First-principles data

L12 ScPt3 [Pm-3m]; r²SCAN; D(E) averaged from about 0.2 eV below to about 0.2 eV above EF 0.640 states/eV per atom; average Fermi velocity 4.151 10⁵ m/s
ordered Ta₀.₅Nb₀.₅O₂ [P2₁/c, no. 14], ε_biax = -1% in the (010) plane; MACE-MPA-0 (machine-learned potential); E(ε) − E(0) 1.673 meV/atom; mean in-plane normal stress in the tension-positive convention -2.231 GPa